Computed values

- hydroxylated monoclinic ZrO2(001), with 7.5 bridging OH per nm², band of the bend of OH bonded to two Zr (the highest in wavenumber of 4 such; one mode per cell) at the reacting site after the step O-H* + MoO2Cl2 → O-MoO2Cl* + HCl, 1.1 nm² cell: GGA-PBEsol (remark: such values missed their lab check in r2SCAN+rVV10; the product may have lower forms) harmonic wavenumber 1169 cm-1
- bare GaN(10-10), ordered monolayer of the phosphonic acid C11H25O4P (R-PO(OH)2 → RPO3H* + H*, R = 11-hydroxyundecyl, H* on a surface anion), 3.04 molecules per nm², 1 per cell: rev-vdW-DF2 (remark: not checked against measurements; protons moved, so the layer isn't quite the equation's product) reaction energy per molecule (from the uncoated surface and the gas, negative if favourable) -6.02 eV, reaction energy per area (from the uncoated surface and the gas, negative if favourable) -18.3 eV/nm²
- reaction 1/2 [Cu(Me-amd)]2(g) + 1/2 chd(g) → Cu(s) + HMe-amd(g) + 1/2 C6H6(g), HMe-amd: N,N'-dimethylacetamidine, Me-amd: N,N'-dimethylacetamidinate, chd: 1,3-cyclohexadiene: rev-vdW-DF2 (remark: this method missed its lab check, putting depositions too far uphill) electronic reaction energy -0.79 eV, reaction free energy with each gas at 1 bar (200 °C) -1.22 eV, reaction free energy with each gas at 1 bar (300 °C) -1.31 eV, reaction free energy with each gas at 1 bar (400 °C) -1.40 eV
- interstitial W atom in hydrogenated amorphous carbon (a-C:H) containing 36 at.% H, in charge state 0, mean value across supercells: PBEsol on r²SCAN geometries (remark: not checked against measurements; the glass is a bond-switching model; a lower path may be missing; the glass settles at the lowest site, which raises the barrier; an electronic state is unsure; charge or spin leaves the guest in some cells) barrier to migrate 10 Å from its lowest site 5.10 eV
- first intermediate in the aqueous cleavage of the Si-O bond of Si(OH)3-OB(OH)2 (a cluster model of borosilicate glass) by two HF, 3 further explicit waters, etchant at 1 mol/L, its parts already together, associative path; at this point: adduct: B3LYP-D4/C-PCM Si-O distance (bond to the leaving group) 1.764 Å, Si-F distance (new bond) 1.731 Å, angle between the new bond and the bond to the leaving group 177 degrees
- reaction Ir(EtCp)(chd)* + O* → Ir(EtCp)* + cyclo[CH(O)CHCH2CH2CHCH]* on Ir(100), chd: 1,3-cyclohexadiene: rev-vdW-DF2 (remark: this method puts whole depositions too far uphill; an adsorbed state has a lower form, perhaps behind a barrier) reaction energy (each species adsorbed separately) -3.79 eV
- bare 4H-SiC(11-20), surface Si atom (bonded to 3 C, and to C of the adsorbate; 0.1 Å above the adsorbate-free surface's top heavy atom) beside reacted SiMe3(NMe2) (split into C4H12NSi (on C and Si) and CH3 (on Si)), coverage 0.93 per nm²: PBEsol ΔSCF on r²SCAN+rVV10 geometries (remark: its lab check passed, but had no case like this; other products may be lower) core-level Si 2p3/2 binding energy (from the vacuum level of the adsorbate-free surface, calibrated to one measured line) 105.42 eV, core-level Si 2p3/2 binding-energy shift (relative to the substrate's own line) -0.14 eV
- amorphous InGaZnO4 with 6.9 OH per nm², band of the rock of CH2 bonded to C and Zn (mixed with the rock of CH3 bonded to C; one mode per cell) at the reacting site after the step O-H* + ZnEt2 → O-ZnEt* + C2H6, 1.2 nm² cell: r²SCAN+rVV10 (remark: not checked against measurements; one small patch, and a learned potential made the glass; noisy force constants; the product may have lower forms) infrared intensity (per cell, field normal to the surface) 0.0 km/mol
- the aqueous cleavage of the Si-H bond of Si-H at a corner of a ten-atom cage cut from silicon and capped with H, as on a (111) face (a cluster model of silicon) by F⁻ with NH4⁺, 3 further explicit waters, etchant at 1 mol/L, its parts already together, associative path: PBE0-D3(BJ)/SMD//B3LYP-D4 (remark: this method missed its lab check; no saddle was found, so a constrained structure stands in for it; in ωB97M-V/SMD it lies below a neighboring minimum, so is no barrier from that side) Gibbs energy of the first transition state relative to the separated reactants (Si-F forms, 25 °C) 61.3 kJ/mol
- HfZrO4 [P21], Se on O's site, an ordered alloy, on the 2a site with 2 Zr + 1 Hf + 1 O neighbours at a mean 2.21 Å, with the pure elements as reservoirs: r²SCAN with HSE06 band edges (remark: not checked against measurements) formation energy with Fermi level in mid gap 6.74 eV, most stable charge with Fermi level in mid gap 0.00 e
- antipolar orthorhombic (Pbca) ZrO2 with Mg on 6.25% of the cation sites and compensating vacancies on 3.12% of the O sites, clamped to the polar phase's (001) plane at 0% biaxial strain, in its own lowest orientation, one quasi-random Zr30Mg2O62 cell: r²SCAN+rVV10 mean Bader charge of Mg 1.77 e, mean Bader charge of Zr 2.68 e, mean Bader charge of O -1.36 e
- Si3H8* + I* → SiH3SiH2SiH2* + HI* on the Si-terminated (10-11) surface of hexagonal MoSi2: harmonic transition-state theory on RPBE//rev-vdW-DF2 (remark: the surface itself rearranges; the barrier may be too low, as DFT didn't follow the whole path) log10 of the forward rate constant in s⁻¹ (200 °C, per site at unit coverages) -4.3, log10 of the forward rate constant in s⁻¹ (300 °C, per site at unit coverages) -1.6, log10 of the forward rate constant in s⁻¹ (400 °C, per site at unit coverages) 0.3
- reaction Al(N(CH3)2)2* → Al(N(CH3)2)* + N(CH3)2* on Al/Cu-terminated θ-CuAl2(101): RPBE//rev-vdW-DF2 (remark: the surface itself rearranges) activation barrier from the adsorbed reactant 0.21 eV
- a single W adatom on Mo(110) with Cr in a quarter of its top layer: GGA-PBEsol (remark: the same calculation in r2SCAN+rVV10 missed its lab check on metal adatoms; the added element's arrangement is assumed) adsorption energy from the free atom (negative if bound) -7.724 eV
- amorphous In-Zn oxide (In:Zn = 1:3), Zn atom (bonded to 4 O; 3.93 Å from the defect) at an O vacancy holding two H (charge +2; as one H on metal and a hydroxyl; the missing O was bonded to 1 In and 3 Zn; nearest metals In at 1.9 Å, Zn at 2.2 Å, Zn at 2.2 Å, Zn at 2.3 Å and In at 3.3 Å): r2SCAN meta-GGA (remark: such values missed their lab check; a learned potential made the glass) quadrupole coupling C_Q of ⁶⁷Zn 16.2 MHz, field-gradient asymmetry η 0.41
- InAs(110) surface without adsorbates, reaction NH3 → NH2* + H* (dissociative adsorption), cell cross-section 1.57 nm² parallel to the surface: r²SCAN+rVV10 length of the new H-As bond in the product 1.54 Å, length of the new N-In bond in the product 2.05 Å